Relaxed structures from a DFT study of RuO4 adsorbed on bare wurtzite ZnO(10-10)

They can include metastable forms and reference structures, such as a clean host or a free molecule. Learned potentials proposed many of the starting structures, and made any amorphous part.

A slab (O68RuZn64), relaxed in r2SCAN+rVV10 with the first 64 atoms held:
133
Lattice="12.9027 0 0 0 10.3924 0 0 0 26" pbc="T T F"
O 1.611 1.972 5
O 4.837 1.972 5
O 8.062 1.972 5
O 11.288 1.972 5
O 1.611 7.168 5
O 4.837 7.168 5
O 8.062 7.168 5
O 11.288 7.168 5
Zn 1.607 0.163 5.344
Zn 4.833 0.163 5.344
Zn 8.059 0.163 5.344
Zn 11.284 0.163 5.344
Zn 1.607 5.359 5.344
Zn 4.833 5.359 5.344
Zn 8.059 5.359 5.344
Zn 11.284 5.359 5.344
Zn 3.224 2.578 5.815
Zn 6.45 2.578 5.815
Zn 9.675 2.578 5.815
Zn 12.901 2.578 5.815
Zn 3.224 7.774 5.815
Zn 6.45 7.774 5.815
Zn 9.675 7.774 5.815
Zn 12.901 7.774 5.815
O 3.22 4.541 5.964
O 6.446 4.541 5.964
O 9.671 4.541 5.964
O 12.897 4.541 5.964
O 3.22 9.737 5.964
O 6.446 9.737 5.964
O 9.671 9.737 5.964
O 12.897 9.737 5.964
O 0.003 1.941 7.765
O 3.228 1.941 7.765
O 6.454 1.941 7.765
O 9.68 1.941 7.765
O 0.003 7.137 7.765
O 3.228 7.137 7.765
O 6.454 7.137 7.765
O 9.68 7.137 7.765
Zn -0.001 5.179 7.878
Zn 3.225 5.179 7.878
Zn 6.45 5.179 7.878
Zn 9.676 5.179 7.878
Zn -0.001 10.376 7.878
Zn 3.225 10.376 7.878
Zn 6.45 10.376 7.878
Zn 9.676 10.376 7.878
Zn 1.616 2.556 8.675
Zn 4.841 2.556 8.675
Zn 8.067 2.556 8.675
Zn 11.293 2.556 8.675
Zn 1.616 7.752 8.675
Zn 4.841 7.752 8.675
Zn 8.067 7.752 8.675
Zn 11.293 7.752 8.675
O 1.612 4.53 8.758
O 4.838 4.53 8.758
O 8.064 4.53 8.758
O 11.289 4.53 8.758
O 1.612 9.726 8.758
O 4.838 9.726 8.758
O 8.064 9.726 8.758
O 11.289 9.726 8.758
O 1.62 1.931 10.557
O 4.841 1.933 10.56
O 8.065 1.933 10.56
O 11.285 1.931 10.557
Zn 1.618 5.163 10.635
Zn 4.837 5.162 10.642
Zn 8.067 5.162 10.642
Zn 11.286 5.163 10.635
O 1.607 7.132 10.558
O 4.828 7.135 10.566
O 8.077 7.135 10.566
O 11.299 7.132 10.558
Zn 1.623 10.348 10.636
Zn 4.843 10.349 10.64
Zn 8.06 10.349 10.64
Zn 11.281 10.348 10.636
Zn 0.001 2.559 11.435
Zn 3.229 2.58 11.444
Zn 6.453 2.587 11.439
Zn 9.677 2.58 11.443
Zn 6.453 7.771 11.44
O 0.001 4.518 11.521
Zn 0.001 7.79 11.472
Zn 3.205 7.775 11.471
Zn 9.7 7.775 11.47
O 0.001 9.747 11.525
O 3.232 9.736 11.543
O 9.672 9.736 11.544
O 3.225 4.539 11.555
O 6.452 4.545 11.552
O 9.679 4.539 11.555
O 6.452 9.731 11.551
O 0.001 7.15 13.338
O 0.001 1.911 13.35
O 3.22 1.929 13.356
O 6.452 1.943 13.35
O 9.684 1.929 13.356
Zn 0.001 5.19 13.42
O 3.213 7.148 13.371
O 6.452 7.137 13.358
O 9.691 7.148 13.371
Zn 3.23 5.189 13.496
Zn 6.452 5.173 13.505
Zn 9.674 5.189 13.496
Zn 0.001 10.322 13.467
Zn 3.224 10.347 13.487
Zn 9.681 10.347 13.487
Zn 6.452 10.369 13.496
Zn 1.604 2.743 13.965
Zn 11.301 2.743 13.965
Zn 4.834 2.751 13.968
Zn 8.071 2.751 13.968
Zn 4.834 7.954 13.971
Zn 8.07 7.954 13.971
Zn 1.602 7.868 14.199
Zn 11.303 7.868 14.199
O 1.599 4.561 14.277
O 4.835 4.561 14.314
O 8.07 4.561 14.314
O 11.305 4.561 14.277
O 1.61 9.734 14.265
O 11.294 9.734 14.264
O 4.84 9.767 14.313
O 8.065 9.767 14.313
O 1.39 7.046 16.05
O 11.513 7.046 16.05
O 0 4.729 16.654
Ru 0 6.396 16.846
O 0 6.844 18.466

A slab (O68RuZn64), relaxed in r2SCAN+rVV10 with the first 64 atoms held:
133
Lattice="12.9027 0 0 0 10.3924 0 0 0 26" pbc="T T F"
O 1.611 1.972 5
O 4.837 1.972 5
O 8.062 1.972 5
O 11.288 1.972 5
O 1.611 7.168 5
O 4.837 7.168 5
O 8.062 7.168 5
O 11.288 7.168 5
Zn 1.607 0.163 5.344
Zn 4.833 0.163 5.344
Zn 8.059 0.163 5.344
Zn 11.284 0.163 5.344
Zn 1.607 5.359 5.344
Zn 4.833 5.359 5.344
Zn 8.059 5.359 5.344
Zn 11.284 5.359 5.344
Zn 3.224 2.578 5.815
Zn 6.45 2.578 5.815
Zn 9.675 2.578 5.815
Zn 12.901 2.578 5.815
Zn 3.224 7.774 5.815
Zn 6.45 7.774 5.815
Zn 9.675 7.774 5.815
Zn 12.901 7.774 5.815
O 3.22 4.541 5.964
O 6.446 4.541 5.964
O 9.671 4.541 5.964
O 12.897 4.541 5.964
O 3.22 9.737 5.964
O 6.446 9.737 5.964
O 9.671 9.737 5.964
O 12.897 9.737 5.964
O 0.003 1.941 7.765
O 3.228 1.941 7.765
O 6.454 1.941 7.765
O 9.68 1.941 7.765
O 0.003 7.137 7.765
O 3.228 7.137 7.765
O 6.454 7.137 7.765
O 9.68 7.137 7.765
Zn -0.001 5.179 7.878
Zn 3.225 5.179 7.878
Zn 6.45 5.179 7.878
Zn 9.676 5.179 7.878
Zn -0.001 10.376 7.878
Zn 3.225 10.376 7.878
Zn 6.45 10.376 7.878
Zn 9.676 10.376 7.878
Zn 1.616 2.556 8.675
Zn 4.841 2.556 8.675
Zn 8.067 2.556 8.675
Zn 11.293 2.556 8.675
Zn 1.616 7.752 8.675
Zn 4.841 7.752 8.675
Zn 8.067 7.752 8.675
Zn 11.293 7.752 8.675
O 1.612 4.53 8.758
O 4.838 4.53 8.758
O 8.064 4.53 8.758
O 11.289 4.53 8.758
O 1.612 9.726 8.758
O 4.838 9.726 8.758
O 8.064 9.726 8.758
O 11.289 9.726 8.758
O 1.622 1.937 10.558
O 4.832 1.937 10.558
O 8.054 1.94 10.566
O 11.303 1.94 10.566
Zn 1.604 5.153 10.636
Zn 4.849 5.153 10.636
Zn 8.069 5.153 10.64
Zn 11.286 5.153 10.64
O 1.608 7.128 10.557
O 4.846 7.128 10.557
O 8.066 7.13 10.56
O 11.29 7.13 10.56
Zn 1.609 10.36 10.634
Zn 4.843 10.36 10.635
Zn 8.063 10.359 10.642
Zn 11.293 10.359 10.642
Zn 9.678 2.575 11.439
Zn 0 7.778 11.443
Zn 3.227 7.757 11.435
Zn 6.454 7.778 11.443
Zn 9.678 7.784 11.438
Zn 0.024 2.58 11.47
Zn 3.227 2.594 11.472
Zn 6.431 2.58 11.47
O 6.457 4.541 11.543
O 12.898 4.541 11.543
O 3.226 4.552 11.524
O 3.226 9.716 11.522
O 9.678 4.535 11.551
O 0.002 9.736 11.555
O 6.45 9.736 11.555
O 9.678 9.741 11.552
O 3.227 1.956 13.339
O 9.678 1.942 13.358
O 0.015 1.954 13.371
O 6.439 1.954 13.371
O 0.007 7.127 13.356
O 3.227 7.109 13.35
O 6.447 7.127 13.356
O 9.678 7.14 13.351
Zn 3.227 10.388 13.421
Zn 3.227 5.128 13.466
Zn 0.003 5.153 13.486
Zn 6.45 5.153 13.486
Zn 9.678 5.174 13.495
Zn 6.456 10.387 13.496
Zn 9.678 10.37 13.504
Zn 12.9 10.387 13.496
Zn 8.06 2.759 13.971
Zn 11.296 2.759 13.971
Zn 1.623 7.941 13.964
Zn 4.83 7.941 13.964
Zn 8.06 7.949 13.967
Zn 11.296 7.949 13.968
Zn 1.626 2.675 14.199
Zn 4.828 2.675 14.199
O 1.618 4.541 14.263
O 4.836 4.54 14.263
O 8.066 4.572 14.312
O 11.29 4.572 14.312
O 1.628 9.758 14.277
O 4.825 9.758 14.277
O 8.06 9.758 14.314
O 11.296 9.758 14.314
O 1.837 1.857 16.051
O 4.617 1.857 16.051
O 3.227 9.934 16.663
Ru 3.227 1.209 16.849
O 3.227 1.664 18.466

A slab (O68RuZn64), relaxed in r2SCAN+rVV10 with the first 64 atoms held:
133
Lattice="12.9027 0 0 0 10.3924 0 0 0 26" pbc="T T F"
O 1.611 1.972 5
O 4.837 1.972 5
O 8.062 1.972 5
O 11.288 1.972 5
O 1.611 7.168 5
O 4.837 7.168 5
O 8.062 7.168 5
O 11.288 7.168 5
Zn 1.607 0.163 5.344
Zn 4.833 0.163 5.344
Zn 8.059 0.163 5.344
Zn 11.284 0.163 5.344
Zn 1.607 5.359 5.344
Zn 4.833 5.359 5.344
Zn 8.059 5.359 5.344
Zn 11.284 5.359 5.344
Zn 3.224 2.578 5.815
Zn 6.45 2.578 5.815
Zn 9.675 2.578 5.815
Zn 12.901 2.578 5.815
Zn 3.224 7.774 5.815
Zn 6.45 7.774 5.815
Zn 9.675 7.774 5.815
Zn 12.901 7.774 5.815
O 3.22 4.541 5.964
O 6.446 4.541 5.964
O 9.671 4.541 5.964
O 12.897 4.541 5.964
O 3.22 9.737 5.964
O 6.446 9.737 5.964
O 9.671 9.737 5.964
O 12.897 9.737 5.964
O 0.003 1.941 7.765
O 3.228 1.941 7.765
O 6.454 1.941 7.765
O 9.68 1.941 7.765
O 0.003 7.137 7.765
O 3.228 7.137 7.765
O 6.454 7.137 7.765
O 9.68 7.137 7.765
Zn -0.001 5.179 7.878
Zn 3.225 5.179 7.878
Zn 6.45 5.179 7.878
Zn 9.676 5.179 7.878
Zn -0.001 10.376 7.878
Zn 3.225 10.376 7.878
Zn 6.45 10.376 7.878
Zn 9.676 10.376 7.878
Zn 1.616 2.556 8.675
Zn 4.841 2.556 8.675
Zn 8.067 2.556 8.675
Zn 11.293 2.556 8.675
Zn 1.616 7.752 8.675
Zn 4.841 7.752 8.675
Zn 8.067 7.752 8.675
Zn 11.293 7.752 8.675
O 1.612 4.53 8.758
O 4.838 4.53 8.758
O 8.064 4.53 8.758
O 11.289 4.53 8.758
O 1.612 9.726 8.758
O 4.838 9.726 8.758
O 8.064 9.726 8.758
O 11.289 9.726 8.758
O 1.618 1.935 10.553
O 4.831 1.944 10.572
O 8.068 1.937 10.564
O 11.293 1.94 10.562
Zn 1.613 5.167 10.62
Zn 4.849 5.164 10.627
Zn 8.078 5.155 10.646
Zn 11.293 5.159 10.635
O 1.622 7.132 10.554
O 4.819 7.136 10.57
O 8.063 7.129 10.564
O 11.298 7.129 10.556
Zn 1.615 10.355 10.635
Zn 4.842 10.357 10.639
Zn 8.067 10.351 10.642
Zn 11.282 10.357 10.638
Zn 6.452 2.587 11.44
Zn 9.684 2.584 11.449
Zn 0.018 7.806 11.438
Zn 6.444 7.773 11.442
Zn 9.685 7.77 11.444
Zn 0.015 2.551 11.463
Zn 3.208 2.55 11.482
O 0.013 4.519 11.531
O 3.224 4.521 11.522
Zn 3.203 7.804 11.477
O 6.452 9.732 11.546
O 3.228 9.759 11.549
O 12.9 9.758 11.535
O 6.454 4.547 11.553
O 9.69 4.543 11.566
O 9.676 9.73 11.55
O 12.888 7.145 13.297
O 0.023 1.925 13.359
O 3.176 1.937 13.401
O 6.458 1.945 13.354
O 9.688 1.947 13.364
Zn 3.325 5.212 13.368
Zn 12.879 5.204 13.398
O 6.441 7.139 13.364
O 9.683 7.127 13.359
O 3.222 7.154 13.369
Zn 6.477 5.177 13.5
Zn 9.717 5.165 13.525
Zn 0.027 10.331 13.496
Zn 3.186 10.33 13.511
Zn 6.457 10.369 13.489
Zn 9.683 10.37 13.498
Zn 4.824 2.703 13.98
Zn 11.315 2.726 13.997
Zn 8.071 2.756 13.979
Zn 8.069 7.949 13.969
Zn 4.83 7.979 13.982
Zn 11.302 7.961 13.964
Zn 1.587 2.64 14.219
O 1.669 4.628 14.239
O 4.846 4.532 14.272
O 11.349 4.548 14.326
O 8.085 4.568 14.319
Zn 1.579 7.782 14.281
O 1.605 9.65 14.297
O 4.837 9.793 14.309
O 8.066 9.761 14.304
O 11.294 9.77 14.309
O 1.295 6.504 15.795
O 1.265 3.171 16.115
Ru 1.686 4.881 16.363
O 3.354 4.89 16.564
O 0.954 5 17.883
